Q: What does DFT-PBEsol give for the band of the torsion of CH3 bonded to N (mixed with the skeletal bend at Hf bonded to three N and O; rock of CH3 bonded to N; 2 modes per cell) at the reacting site after the step Zn-O-H* + Hf(NMe2)4 → Zn-O-Hf(NMe2)3* + HNMe2 (earlier: ZnMe2 binds at O-H and loses Me as CH4, then H2O replaces the grafted group's Me with OH, releasing CH4) on (101) surface of α-cristobalite SiO2 with 4.9 Q³ silanols/nm² (1.6 nm² per periodic cell) (remark: not checked against measurements; the product may have lower forms; rough, from few k-points)?
A: The in-plane infrared intensity I_x + I_y per cell is 29 km/mol.

Q: What does r²SCAN+rVV10 give for the band of the Mo-N stretch of N bonded to two C and Mo (mixed with the skeletal bend at C bonded to three C and N; the lower in wavenumber of 2 such; one mode per cell) at the reacting site after the step N-H* + Mo(NtBu)2(NMe2)2 → N-Mo(NtBu)2(NMe2)* + HNMe2 on (0001) face of beta-Si3N4 carrying 6.0 NH2 sites and 6.0 NH sites per nm² (1.5 nm² per periodic cell) (remark: not checked against measurements; the product may have lower forms; less sure, as it couples to atoms that were held)?
A: The absolute IR intensity A per cell (E-field perpendicular to the surface) is 0.4 km/mol.